Calculated properties

At the rev-vdW-DF2 level, a supported Co_5 cluster on bare hex-La2O3(0001) (lowest-energy isomer identified, without surface reaction) (remark: the same calculation in r2SCAN+rVV10 missed its lab check) shows an island binding energy per atom with respect to well-separated adatoms (> 0 if bound) of 1.86 eV, a dissociation energy for loss of one atom as an isolated adatom of 2.09 eV, a formation energy per atom relative to the bulk metal of 1.82 eV, an E_b = (E_slab + n E_atom − E_cluster/slab)/n of 3.35 eV and a fragmentation energy, N → 3 + 2 atoms, both fragments adsorbed of 2.24 eV.
According to HISS, O-deficient site (V_O) with added N close to the a-ZrO2/a-Al2O3 interface (depth in a-Al2O3 = 0.1 Å, relative to interface 1) (remark: one site in one model; the passivant doesn't stay bonded at the defect; a nearby site is lower; a lower state of another sort isn't counted; includes a wider rearrangement of the stack; an unsure charge correction; its depth differs with its charge; the same calculation in HSE06 missed its lab check) has a (+5/+4) charge transition level above the VBM of amorphous ZrO2 of 1.24 eV.
At the r²SCAN level, a Hf atom (bonded to 6 O at 1.94 to 2.23 Å; 2.9 Å from the defect's centre; 3.0 Å into the monoclinic HfO2(010) from the electrode's outer plane) at H on O's site (2.0 Å into the monoclinic HfO2(010) from the electrode's outer plane) in a stack of monoclinic HfO2(010) between TiN(001) electrodes with 7.5 more O per nm² (remark: one small model of the interface; includes a wider rearrangement of the stack; atoms move off their sites) shows a Hf Bader charge (ground state) of 2.69 e and a number of extra electrons on the core-ionised atom in bands within approximately 1 eV of the Fermi level of 0.15.
According to r2SCAN+rVV10, H2O on bare beta-Si3N4(0001) (coverage 0.67 per nm², reacted: split into OH (on Si) and H (on N), 1 O-H bond opened) (remark: the surface is metastable, as it has a lower form) has a ΔE_c,nl on adsorption (nonlocal dispersion term) of -0.11 eV.
At the rev-vdW-DF2 level, MoCp2Cl2 adsorbed on Mo(110) precovered with 14.3 Zn per nm² (simulation cell of 1.75 nm² in the surface plane) (remark: this method missed its lab check on clean surfaces) shows an adsorption energy (negative values indicate binding) of -1.22 eV.
At the transition-state theory on r2SCAN+rVV10 level, the etch step (*Ge)2(*SiH)Ge• + CH3Cl(g) → (*Ge)2(*SiH)GeCl + CH3(g) (the dangling bond taking Cl from CH3Cl) on Si0.5Ge0.5(100)(2×1) with two H per dimer (one on each atom) (periodic slab with a lateral area of 1.22 nm²) (remark: this method missed its lab check on barriers; one random arrangement of the alloy; semilocal DFT tends to lower or remove radicals' barriers) shows a log base 10 of the number of barrier crossings per second per open site from the gas at 25 °C and 1 Torr of 0.2, a log base 10 of the number of barrier crossings per second per open site from the gas at 250 °C and 1 Torr of 1.8, a log base 10 of the number of barrier crossings per second per open site from the gas at 600 °C and 1 Torr of 2.9, a log10 of the rate constant in s⁻¹ for reaction from the adsorbed state at 25 °C of 6.0, a log10 of the rate constant in s⁻¹ for reaction from the adsorbed state at 250 °C of 8.9 and a log10 of the rate constant in s⁻¹ for reaction from the adsorbed state at 600 °C of 10.6.
At the DD-PBE0 level, the fluorine-on-oxygen substitutional defect in InGaZnO4 (amorphous, low density, 5.53 g/cm³) (oxygen position formerly bound to one zinc (1.98 Å) and three indium atoms (2.15, 2.40, 2.40 Å)) (remark: a learned potential made the glass; not checked against measurements; one site in one model) shows a Fermi level, counted upwards from the conduction band minimum, at which the ion takes two electrons and parts into a neutral O vacancy and a distant ion (charge +1) of 0.00 eV.
At the r²SCAN level, an O atom (bonded to 2 In and 2 Zn; 3.56 Å from the defect) at an O vacancy holding two H (charge 0; as two H on metals; the missing O was bonded to 1 In and 3 Zn; nearest metals Zn at 1.9 Å, Zn at 2.0 Å, In at 2.1 Å, Zn at 2.7 Å and Zn at 2.9 Å) in amorphous In-Zn-O with In:Zn = 1:2 (remark: not checked against measurements; a learned potential made the glass; with the core hole its sign may differ) shows an initial-state contribution to the O 1s binding energy shift from the average over O atoms in the defect-free film of 0.07 eV and an initial-state chemical shift of the O 1s XPS binding energy from the same atom's defect-free value of -0.06 eV.
At the r2SCAN+rVV10 level, initially bare rutile TiO2(110), after replacing 2.6 O per nm² by S (lateral cell area of 1.15 nm²) (remark: sensitive to the slab's thickness) shows a mean atoms-in-molecules (AIM) charge by Bader partitioning for added S with Ti coordination number 3 of -0.91 e and a mean S-Ti bond distance for added S coordinated to 3 Ti of 2.459 Å.
At the HSE level, Cr_Sn in rutile tin dioxide (charge +1, spin 1/2, about D2h symmetry, nucleus: Sn with 6 O at 2.04 to 2.12 Å, 3.17 Å from the atom with the most spin, mean of 2 alike) (remark: the ground state is unsure; the isotropic part lacks core polarization) shows an A(¹¹⁹Sn) principal value (smallest in magnitude) of -359 MHz, an intermediate-magnitude principal value of the ¹¹⁹Sn hyperfine tensor of -361 MHz and a tin-119 hyperfine tensor eigenvalue with the largest absolute value of -393 MHz.
At the r2SCAN+rVV10 level, Sc-doped SrZrO3 perovskite with 1 Sc on Zr sites and 1 interstitial hydrogen per 8 f.u. (stress-free P1 structure, lowest-energy arrangement identified) (remark: not checked against measurements) shows a Zr effective coordination number of 6, a maximum zirconium offset with respect to its site in the ideal structure of 0.13 Å, a ⟨Sc–X⟩ bond length of 2.096 Å, a smallest nearest-neighbor distance around Sc of 2.007 Å, a Sc effective coordination number of 5.8 and a maximum scandium offset with respect to its site in the ideal structure of 0.15 Å.
According to HSE06 on r2SCAN geometries, heavily silicon-doped InAlP2 (P-4m2) with 12.5% aluminum-site substitution (1.4×10²¹ cm⁻³) (non-SOC calculation, ordered alloy host at its undoped r2SCAN lattice constants, periodic neutral impurity array) (remark: this method missed its lab check) has a m_opt,∥c (undoped host, RBA, matched electron concentration) of 0.365 m₀ and an in-plane (⊥ c) electron optical mass for the rigid-band host at equal carrier concentration of 0.487 m₀.
At the HSE level, the As_N–Sc_Ga pair in wurtzite gallium nitride (space group #186) (charge +2, spin 1, about Cs symmetry, nucleus: Sc with 4 N at 2.04 to 2.26 Å, 1 As at 2.52 Å and 3 Ga at 2.73 Å, part of the defect, 2.52 Å from the atom with the most spin) (remark: transition-metal guests' couplings missed their lab check) shows an isotropic ⁴⁵Sc hyperfine coupling constant A_iso of -11.8 MHz and an axial ⁴⁵Sc HFC parameter b (A_∥ = A_iso + 2b) of -0.74 MHz.
At the r2SCAN ΔSCF on r2SCAN+rVV10 geometries level, a Si atom (in Cl3Si; bonded to 3 Cl, and to N of the surface) of the adsorbed product of the step Si2Cl6 → SiCl3* + SiCl3* (SiCl3 = trichlorosilyl) on pristine AlN (10-10) facet (adsorbed at an areal density of 1.08/nm²) (remark: not checked against measurements; the product may have lower forms) shows a ΔBE(Si 2p3/2) vs. Si bonded to 3 Cl and Si in Si2Cl6(g) of -0.83 eV, an initial-state contribution to the Si 2p3/2 core-level shift relative to Si bonded to 3 Cl and Si in gas-phase Si2Cl6 of 0.19 eV and a Si 2p3/2 BE shift due to final-state effects (ref. Si bound to 3 Cl and Si in Si2Cl6 vapour) of -1.02 eV.
At the HSE level, Ba on Hf's site next to a vacancy of O in monoclinic HfO2 (space group P21/c) (on the O site with 3 Hf neighbours at a mean 2.08 Å, net spin 1 μB at charge +1 and 0 μB at charge 0) (remark: one charge is never the lowest (negative U); the host also self-traps holes; from an extrapolated curve; such barriers missed their lab check, and real ones can be far lower) shows a hole capture barrier E_b (classical, CCD, initial charge state q = 0) of 0.03 eV and a Marcus-theory energy barrier to hole capture, initial charge 0 of 0.06 eV.
According to ωB97M-V/C-PCM//B3LYP-D4, the scission of the B–O bond in the borosilicate glass model cluster B(OH)2-OSi(OH)3 by aqueous OH⁻ (no additional explicit waters, 1 M etchant, associative pathway) (remark: this method missed its lab check; with so few waters the separated reactants lie too high, so the etchant seems too reactive) has a free energy of the pre-reaction complex with respect to the isolated reactants at 25 °C of -94.1 kJ mol⁻¹, a G_rel of the B–O bond-forming, H-transfer transition state TS1 (25 °C, zero at separated reactants) of -46.0 kJ mol⁻¹, a relative Gibbs energy of the intermediate adduct (25 °C, separated reactants taken as zero) of -96.1 kJ mol⁻¹, a free energy of the second transition state (B–O bond breaking) relative to the isolated reactants at 25 °C of -35.1 kJ mol⁻¹ and a relative free energy of the product complex (PC) at 25 °C, with the sum of the isolated reactants set to zero of -89.6 kJ mol⁻¹.
At the HSE06 on r2SCAN geometries level, a Ga atom (bonded to 4 O; 3.41 Å from the defect) at an O vacancy holding one H (charge +1; as H on metal; the missing O was bonded to 1 In and 2 Ga; nearest metals Ga at 1.8 Å, In at 2.2 Å, Ga at 2.5 Å, Ga at 3.4 Å and Ga at 3.8 Å) in a-InGaZnO (In:Ga:Zn = 2:3:1) (remark: such values missed their lab check; a learned potential made the glass) shows a ⁷¹Ga NMR quadrupolar coupling parameter C_Q of 7.9 MHz.
At the RPBE//r2SCAN+rVV10 level, the ligand transfer F* + B(CH3)3 → CH3* + BF(CH3)2, which hands CH3 to a top Mg atom (originally bonded to 5 F) on (110) MgF2 surface (lateral cell area of 1.58 nm²) (remark: not checked against measurements) shows an E_ads of the reactant prior to reaction (more negative = stronger binding) of 0.23 eV, a reaction energy before product desorption, relative to the separated reactants of 2.15 eV and an overall reaction energy for the lowest-energy surface structure found, separated reactants to separated products of 2.00 eV.
According to r2SCAN + harmonic transition-state theory, a defect-free N site near the interface of Si4O5N2 on the Si(001) substrate (0.1 Å into the amorphous Si4O5N2 from interface 2, total charge +1, reaction: H in a bond of the channel → H on the interface's N) (remark: one path at one site in one model; only H's modes are counted; no tunnelling; not checked against measurements) has a k_r,H/k_r,D at 125 °C of 4.9 and a k_r,H/k_r,D at 400 °C of 2.6.
At the r2SCAN+rVV10 level, a free-standing (001) slab of polar orthorhombic (Pca21) HfO2 with 6 cation layers (c-axis polarization, 1×2 cell (52 Å²) containing 1 O vacancy and 1 Ca in place of Hf, the dopants in the outermost cation plane on the P− side, with 2 OH⁻ adsorbed on P+ and 2 H⁺ on P−) (remark: not checked against measurements) shows a shortest Ca–vacancy distance d(Ca–V_O) of 1.63 Å.
At the HISS level, substitutional Ga on an Hf site near the amorphous HfO2/amorphous InGaZn4O7 interface (within a-HfO2, 0.4 Å beyond interface 2, first shell of 7 O) (remark: one site in one model; a metastable level in HSE06; the same calculation in HSE06 missed its lab check) shows a (0/-1) charge transition level above the VBM of amorphous InGaZn4O7 of 1.60 eV.
According to r2SCAN+rVV10, the band of the bend of OH bonded to two Al (the 2nd highest in wavenumber of 4 such; 2 modes per cell) at the reacting site after the step O-H* + MoF6 → O-MoF5* + HF on α-Al2O3(0001) (hydroxylated, bridging OH: 15.3 nm⁻²) (lateral cell size 1.4 nm²) (remark: such values missed their lab check in r2SCAN+rVV10; the product may have lower forms) has a harmonic band position averaged over modes with intensities as weights of 859 cm^-1.
At the RPBE level, a stepped Ag(100) surface with a single Zn adatom at a close-packed step (remark: the same calculation in r2SCAN+rVV10 missed its lab check on barriers) shows a terrace hopping barrier, upper terrace of 0.211 eV, an activation energy for adatom hopping along the foot of the step of 0.216 eV, a descent saddle-point energy for the hop mechanism, relative to the upper-edge adsorption site of 0.206 eV, an ES barrier for descent by hopping, E_saddle(step) − E_saddle(terrace) of 0.065 eV, an activation energy for step descent via the exchange mechanism, starting at the upper edge of 0.322 eV and an additional step-edge barrier for exchange descent, taken as descent saddle energy minus terrace saddle energy of 0.180 eV.
According to harmonic transition-state theory on r2SCAN+rVV10//rev-vdW-DF2, CH2NH2(ads) → CHNH2(ads) + H(ads) on Ti5Si3(0001) with mixed Si/Ti termination (remark: the same calculation in rev-vdW-DF2 missed its lab check on barriers; run without spin, with rev-vdW-DF2's change with spin added; the program warned about an electronic state; the barrier may be too low, as DFT didn't follow the whole path) has a lg(k_fwd/s⁻¹) at 200 °C of 3.5, a lg(k_fwd/s⁻¹) at 300 °C of 5.2, a lg(k_fwd/s⁻¹) at 400 °C of 6.5 and a common logarithm of the rate constant of the back reaction in s⁻¹ per site, at 300 °C and unit coverages of -2.6.
According to HISS, N on O's site near the interface of amorphous Al2O3 on amorphous InGaZnO4 (5.2 Å into the amorphous Al2O3 from interface 2, at a site bonded to 3 Al) (remark: one site in one model; the same calculation in HSE06 missed its lab check) has a (0/-1) charge transition level above the VBM of amorphous InGaZnO4 of 3.30 eV.
At the RPBE on r2SCAN geometries level, palladium impurity atoms dissolved in rhenium (space group #194) (remark: the same calculation in r2SCAN missed its lab check on differences between solutes) shows a Q_vac (equilibrium, from the most stable site) of 4.73 eV.
According to PBEsol + Landauer transport, P on the Si site at the (101) twin boundary in MnP-type NiSi (0.99 at/nm² of solute) (remark: the same calculation in r2SCAN missed its lab check on pure metals' clean boundaries; a lower structure may exist; may not be converged) has an increase in resistance-area product over the clean boundary of -0.030 fΩ m², an AR of 1.58 fΩ m², an average reflection probability R of 50.0 % and a conductance per area from the Landauer formula of 0.3163 ×10¹⁵ S/m².
According to r2SCAN+rVV10, the band of the Si-O stretch of O bonded to Al and Si (mixed with the Al-O stretch of O bonded to Al and Si; one mode per cell) at the reacting site after the step O-SiMe3* + AlMe3 → O-AlMe2* + SiMe4 (earlier: SiMe3(NMe2) binds at O-H and loses NMe2 as HNMe2) on Q³ α-cristobalite SiO2(101) surface (4.9 SiOH nm⁻²) (lateral cell size 1.6 nm²) (remark: such values missed their lab check in r2SCAN+rVV10; the product may have lower forms) has a band position (harmonic approximation) of 1089 cm^-1 and a harmonic frequency with H replaced by D of 1091 cm^-1.
According to r2SCAN+rVV10//rev-vdW-DF2, AlH(CH3)2F(ads) → Al(CH3)2F(ads) + H(ads) on RuAl(110) with mixed Al/Ru termination (remark: the same calculation in rev-vdW-DF2 missed its lab check; the saddle has no imaginary mode on a rigid slab; the saddle is mainly another motion than the bond's breaking; the slab's lower magnetic state isn't used) has an E_a from the adsorbed reactant of 0.01 eV.
According to r²SCAN, an In atom (bonded to 6 O; 3.93 Å from the defect) at an O vacancy (charge 0; the missing O was bonded to 2 In and 1 Zn; nearest metals In at 2.0 Å, Zn at 2.3 Å, In at 2.6 Å, Zn at 2.6 Å and In at 3.0 Å) in a-InGaZnO (In:Ga:Zn = 2:1:3) (remark: not checked against measurements; a learned potential made the glass; it may ionize in a larger cell; with the core hole its sign may differ) has an initial-state contribution to the In 1s binding energy shift from the average over In atoms in the defect-free film of 0.16 eV and an initial-state chemical shift of the In 1s XPS binding energy from the same atom's defect-free value of -0.03 eV.
According to LDA, a bilayer of α-In2Se3-type Al2Te3 (fourfold side down) sliding from AbBcA BaAcB to AbBcA CbBaC stacking (site letters run upward through the stack, cations lowercase and anions uppercase) (remark: not checked against measurements) has a cell parameter a (kept at the isolated-layer value) of 4.035 Å.
According to harmonic transition-state theory on r2SCAN+rVV10//rev-vdW-DF2, the reaction RuO(EtCp)* → RuO* + (EtCp)* on Ru(10-11) (remark: the same calculation in rev-vdW-DF2 missed its lab check on barriers; DFT didn't follow the whole path) has a lg(k_fwd/s⁻¹) at 200 °C of -0.1, a lg(k_fwd/s⁻¹) at 300 °C of 1.9, a lg(k_fwd/s⁻¹) at 400 °C of 3.4 and a common logarithm of the rate constant of the back reaction in s⁻¹ per site, at 300 °C and unit coverages of -1.9.